At the DFT (PBEsol) level, the (010) surface of M'-YTaO4 (P2/c) (16.6 Å film) (remark: doubtful: it includes the strain energy of another functional's geometry) shows a specific surface energy of 0.75 J/m^2.
According to DFT (PBE), the MgZr$_{2}$TiBi$_{2}$(100) surface (No. 71) (8.3 Å film) has an E$_{vac}$ − E$_{F}$ of 3.84 eV.
At the DFT (PBEsol) level, In$_{2}$GaAs$_{2}$Sb (No. 156) shows a length of lattice vector a of 4.304 Å, a unit cell dimension c of 10.60 Å, a calculated density of 5.575 g/cm³, an average nearest-neighbor distance of 2.585 Å and a min. internuclear distance of 2.469 Å.
According to PBE+D3(BJ), ScNbPTe$_{2}$ (No. 160) has a cell volume per atom of 22.3 Å^3/atom.
At the r2SCAN meta-GGA level, the (100) surface plane of hafnium titanate (HfTiO$_{4}$) (No. 12) (6.0 Å film) shows an E$_{vac}$ − E$_{CBM}$ of 3.86 eV.
According to DFT (PBEsol), the WNbSi$_{4}$(001) surface (No. 141) (12.0 Å film) has a specific surface energy of 2.43 J/m^2.
According to WC, HgZrS$_{3}$ (No. 167) (remark: doubtful: it includes the strain energy of another functional's geometry) has a formation energy per atom of -0.99 eV per atom.
At the PET-MAD-S 1.6+D3(BJ) (machine-learned potential) level, an isolated sheet of SnSSe (No. 156) (3 layers) shows a cleavage energy E$_{cl}$ of 0.32 J/m^2.
According to r2SCAN+rVV10, an isolated sheet of Sn$_{3}$S$_{2}$Se$_{4}$ (No. 146) (2 layers) has a calculated lowest direct bandgap of 1.377 eV.
According to DFT (PBEsol), O$_{\mathrm{F}}$ in lead fluoride (PbF$_{2}$) (No. 71) (under +1.6% of biaxial strain in the (110) plane, 12.5% O) has a total magnetic moment per cell of 1 μ_B and a maximum atom-resolved spin moment of 0.382 μ_B.
According to revPBE, a (001) film of FeSi (about 9 Å thick) (remark: doubtful) has an E$_{vac}$ − E$_{F}$ of 4.44 eV.
At the AM05 level, the (001) surface of BiSeCl (Pnma) (15.0 Å film) (remark: doubtful: it includes the strain energy of another functional's geometry) shows a specific surface energy of 0.09 J/m^2.
According to DFT (PBEsol), the (10-10) surface of NiCuSb2 (P-3m1) (3.5 Å film) has a specific surface energy of 0.72 J/m^2.
According to r2SCAN+rVV10, an isolated sheet of TaSnS$_{3}$Se (No. 6) (1 layer) has a density of states N(E) averaged over approximately E$_{F}$ ± 0.2 eV of 0.387 states/eV per atom.
At the revPBE+D3(BJ) level, a sheet of Mg4H2O5 (P-3m1) (2 layers) shows a reciprocal of the direction-averaged inverse hole effective mass of 0.795 m_0.
According to HSE06@PBE, the (110) surface of tetragonal SiS2 (I-42d) (6.0 Å film) has a valence band maximum below the vacuum level of 7.50 eV.